CoTaGe in No. 62 by BLYP (remark: doubtful: it includes the strain energy of another functional's geometry) => formation energy from the elements -0.15 eV/atom
HgAg3Au3Mg2 in No. 8 by WC (remark: doubtful: it includes the strain energy of another functional's geometry) => formation energy from the elements -0.35 eV/atom